- rhombohedral Ti₇CN₆ (#166), Zr at the Ti position (Zr_Ti) (site 2 of 4), 14.3% Zr-doped: DFT-PBE DOS near E_F (about ±0.4 eV) 0.377 states/eV per atom
- L12 Mg₃Sn, neutral Sn on the Mg site (Sn_Mg), 32-atom supercell: WC (remark: doubtful) DOS near E_F (about ±0.4 eV) 0.403 states/eV per atom
- hexagonal TiO (#189), Bi at the Ti position (Bi_Ti) (6-fold site), substitution level 1/18: GFN1-xTB (tight binding) DOS near E_F (about ±0.4 eV) 1.294 states/eV per atom
- Zr2InC MAX phase (P63/mmc): DFT (LDA) DOS near E_F (about ±0.4 eV) 0.341 states/eV per atom
- trigonal MoSi₃C₄ (#156), Sb at the Si position (Sb_Si) (site 3 of 3), substitution level 1/12: r²SCAN+SOC DOS near E_F (about ±0.4 eV) 0.306 states/eV per atom
- rhombohedral Ni₃CuAl₄ (#166): WC DOS near E_F (about ±0.4 eV) 0.330 states/eV per atom
- hexagonal Sr₄PtAu₃As₄ (#194), neutral H interstitial defect (Hᵢ), 24-atom supercell: DFT-PBE DOS near E_F (about ±0.4 eV) 0.217 states/eV per atom
- Nb₂CIn MAX phase (#194): r²SCAN+SOC DOS near E_F (about ±0.4 eV) 0.427 states/eV per atom
- TiCo2NiSi5 (Imm2), neutral B interstitial, 36-atom cell: r²SCAN+rVV10 DOS near E_F (about ±0.4 eV) 0.337 states/eV per atom
- hexagonal ThAl₃ (#194): DFT-r2SCAN DOS near E_F (about ±0.4 eV) 0.454 states/eV per atom
- rhombohedral Ni₃Al₄ (#166): PW91 DOS near E_F (about ±0.4 eV) 0.612 states/eV per atom
- hexagonal MnCoGe₂ (#191): DFT-r2SCAN DOS near E_F (about ±0.4 eV) 0.469 states/eV per atom, degree of spin polarisation around E_F -9.93 %, maximum atom-resolved spin moment 2.159 μB
- monoclinic NiAuSn₆Bi₂ (#5), In at the Sn position (In_Sn) (site 1 of 3), 16.7% In-doped: DFT-r2SCAN DOS near E_F (about ±0.4 eV) 0.435 states/eV per atom
- Ta2Nb2AsP3 (C2), Hf substituting for Nb (site 1 of 2), 12.5% Hf: DFT-r2SCAN DOS near E_F (about ±0.4 eV) 0.222 states/eV per atom
- orthorhombic Pt₃Pd₃GeSi₂ (#38), Cd at the Pd position (Cd_Pd) (11-fold site), 11.1% Cd-doped: DFT-PBE DOS near E_F (about ±0.4 eV) 0.155 states/eV per atom
- monoclinic AlInGa₂Cu₂O₈ (#6): DFT-PBEsol DOS near E_F (about ±0.4 eV) 0.350 states/eV per atom, degree of spin polarisation around E_F -54.62 %, maximum atom-resolved spin moment 0.541 μB
- hexagonal WAl₅ (#182), neutral W vacancy defect (Vac_W), 48-atom supercell: optB88-vdW DOS near E_F (about ±0.4 eV) 0.230 states/eV per atom
- Hf2Mo2Se5Te3 (P3m1): rev-vdW-DF2 DOS near E_F (about ±0.4 eV) 0.403 states/eV per atom
- monoclinic GeCSi₆ (#6): revTPSS DOS near E_F (about ±0.4 eV) 0.101 states/eV per atom
- monoclinic Si₃CGe₂ (#8): DFT-PBE DOS near E_F (about ±0.4 eV) 0.089 states/eV per atom
- orthorhombic WSiGe (#59): rSCAN DOS near E_F (about ±0.4 eV) 0.161 states/eV per atom
- hexagonal NbWS₂Se₂ (#187), neutral Se vacancy defect (Vac_Se), 24-atom supercell: optB88-vdW DOS near E_F (about ±0.4 eV) 0.381 states/eV per atom
- WMo3 (P2/m): TPSS DOS near E_F (about ±0.4 eV) 0.597 states/eV per atom
- tetragonal TaNb₂WRu₂ (#99), vanadium at the Ta position, substitution level 1/4: SCAN DOS near E_F (about ±0.4 eV) 0.868 states/eV per atom
- trigonal Li₆CdTl₅ (#156), Zn at the Tl position (Zn_Tl) (site 5 of 5), substitution level 1/15: DFT-PBE DOS near E_F (about ±0.4 eV) 0.352 states/eV per atom
- monoclinic HfSnTe₄ (#10): PBE+D3(BJ) DOS near E_F (about ±0.4 eV) 0.493 states/eV per atom
- monoclinic CuAl₆ (#12), neutral B interstitial defect (Bᵢ), 35-atom supercell: DFT-PBEsol DOS near E_F (about ±0.4 eV) 0.374 states/eV per atom
- trigonal AuCdSn₂ (#164), Mg at the Cd position (Mg_Cd), substitution level 1/9: DFT-PBEsol DOS near E_F (about ±0.4 eV) 0.364 states/eV per atom
- monoclinic Sn₂STe₂Se (#10): PBEsol+D3(BJ) DOS near E_F (about ±0.4 eV) 0.347 states/eV per atom
- orthorhombic WNbVMoO₁₀ (#25): DFT-PBEsol DOS near E_F (about ±0.4 eV) 0.270 states/eV per atom, degree of spin polarisation around E_F -3.31 %, maximum atom-resolved spin moment 0.647 μB, energy relative to the composition-weighted average of WV₂MoO₁₀ and WNb₂MoO₁₀ in their P-4 forms 3.125 meV per atom
- romarchite (SnO), Sb at the Sn position (Sb_Sn), substitution level 1/16: DFT (LDA) DOS near E_F (about ±0.4 eV) 0.068 states/eV per atom
- MnNi3Al2 (P4/mmm), Pd substituting for Ni (next to 8 Al), 1 in 12: DFT-PBEsol DOS near E_F (about ±0.4 eV) 0.559 states/eV per atom, degree of spin polarisation around E_F -18.57 %, total spin magnetic moment of the cell 16.89 μB, maximum atom-resolved spin moment 3.333 μB